Simulation summary

the gas-phase dissociation NbF5(NH3)⁻ → NbF5⁻ + NH3 | ωB97M-V//ωB97X-D3(BJ) (remark: not checked against measurements) | ΔE_diss(0 K) 0.64 eV
amorphous In-Ga-Zn oxide (In:Ga:Zn = 4:2:3), O atom (of a hydroxyl; neighbours Zn at 2.03 Å (which has 4 O), Zn at 2.05 Å (5 O), In at 2.26 Å (5 O); H at 0.979 Å; 0.98 Å from the defect) at interstitial H (charge +1; as a hydroxyl; nearest metals Zn at 2.3 Å, Zn at 2.4 Å, Zn at 2.4 Å, In at 2.5 Å and Ga at 3.0 Å) | LAK on r2SCAN geometries (remark: such values missed their lab check; a learned potential made the glass) | ¹⁷O C_Q -5.69 MHz | EFG tensor asymmetry 0.28
wurtzite GaN [P63mc], Sc on Ga's site next to a vacancy of Ga, net spin 2 μB at charge -1 and 1 μB at charge -2 | DD-r2SCAN (remark: from an extrapolated curve; such barriers missed their lab check, and real ones can be far lower) | classical activation energy for electron capture at charge -1, from the CC diagram 0.35 eV | hole capture barrier Eb (classical, CCD, initial charge state q = -2) 1.10 eV
CaF2 [Fm-3m], Li on Ca's site | HSE06 (remark: not checked against measurements) | FWHM at 300 K of the luminescence from electron capture by a centre of charge 0 1.22 eV